formula  symmetry  system  functional  calculated direct band gap [eV]  experimental value
lanthanum yttrium oxide  P3m1  at 20 GPa  HSE06@PBE  6.112  -
PbGeTi2O6  I4mm  -  GW (G0W0 from PBE)  3.700  -
HgZn5Te6 (mercury zinc telluride)  Cm  -3% biaxial strain in the (100) plane  r²SCAN  1.306  -
KScHf2O6 (potassium scandium hafnium oxide)  Amm2  -  HSEsol  5.487  -
Cd2HgZnS4  P3m1  -  PBE0@PBE  2.308  -
cubic titania  Fm-3m  -  GW (G0W0 from PBE)  2.822  TiO2 (anatase, I41/amd): smallest direct gap 3.5 eV
HfSiC2  P63mc  -  r²SCAN  1.375  -
Sc3AlN4 (scandium aluminum nitride)  P21/m  -  mBJ  1.252  -